First-principles data

We ran r²SCAN on an In atom (neighbours O at 2.08, 2.09, 2.16 and 2.16 Å; H at 1.87 Å; nearest metal Ga at 3.17 Å; 1.87 Å from the defect) at an O vacancy holding one H (charge +1; as H on metal; the missing O was bonded to 2 In and 1 Ga; nearest metals In at 2.0 Å, Ga at 2.0 Å, In at 2.1 Å, Ga at 3.0 Å and In at 3.5 Å) in a-InGaZnO$_4$ at a low density of 5.24 g/cm³ (remark: such values missed their lab check, which had only other elements; a learned potential made the glass; the sign means little, as η is near 1) and found that its quadrupole coupling C_Q of ¹¹⁵In is -262 MHz and its field-gradient asymmetry η is 0.94.